First-principles data

Ni4CuLaSr6Te4O24 (space group P-1, No. 2), (001) slab, on: cation | r2SCAN+U | CO adsorption energy at a metal or metalloid cation site: -1.49 eV
Pd8Ba8O23 (space group P-1, No. 2), (110) slab, on: cation | r²SCAN | CO adsorption energy at a metal or metalloid cation site: -0.32 eV | H2O adsorption energy at a metal or metalloid cation site: -1.00 eV | adsorption energy difference (CO minus H2O) at a metal or metalloid cation site: 0.68 eV